Computed values

DFT (r2SCAN) gives a V_O–N complex near the m-HfO₂(001)/a-SiO₂ interface (d = 1.5 Å from interface 1 into m-HfO₂) (remark: one site in one model; shallow levels aren't counted; the defect moves or rebonds away from this site; includes a wider rearrangement of the stack) a stable charge with the Fermi level at the VBM of monoclinic HfO2 of 3 e and a stable charge with the Fermi level at the CBM of monoclinic HfO2 of -1 e.